Simulation summary

| Formula | System | Theory | q_B(reacting Ru, TS) from Bader charge analysis [e] | q_B(reacting Si, TS) from Bader charge analysis [e] | q_B(reacting C, TS) from Bader charge analysis [e] |
|---|---|---|---|---|---|
| Ru(0001) with a (2×2) overlayer of 0.25 ML O in hcp hollow sites | reaction C3H9Si* → CH3* + C2H6Si* at a full inhibitor layer of (dimethylamino)trimethylsilane (bound by SiMe3(NMe2) → SiC3H9* + C2H6N*; 1.1 per nm²), in-plane cell area 1.76 nm² | r²SCAN+rVV10 | -0.02 | 2.71 | -0.68 |